DFT results

* P21/c monoclinic phase of HfO2 with Te dopants occupying 6.25% of cation sites, σ = 0, single SQS configuration, Hf30Te2O64: r²SCAN+rVV10 mean Bader net atomic charge on tellurium 2.49 e, mean Bader net atomic charge on hafnium 2.73 e, mean Bader net atomic charge on oxygen -1.35 e
* P21/c monoclinic phase of ZrO2 with Te dopants occupying 12.5% of cation sites, σ = 0, single SQS configuration, Zr28Te4O64: r²SCAN+rVV10 mean Bader net atomic charge on tellurium 2.49 e, mean Bader net atomic charge on zirconium 2.68 e, mean Bader net atomic charge on oxygen -1.33 e